crystal	space group	experiment	method	remark	formation energy [eV/atom]
Li2Cu2TiS4	I-42m	-	GGA-PBE	-	-0.92
GeBi3SbSe7	P3m1	-	r2SCAN+rVV10	doubtful: it includes the strain energy of another functional's geometry	-0.36
Rb2WCl6	Fm-3m	formation enthalpy -1429 kJ/mol, or -1.646 eV/atom (single crystal, 298 K)	SevenNet-l3i5 (machine-learned potential)	-	-1.43
Mg6AuSb	Amm2, No. 38	-	r2SCAN+SOC	doubtful: it includes the strain energy of another functional's geometry	-0.20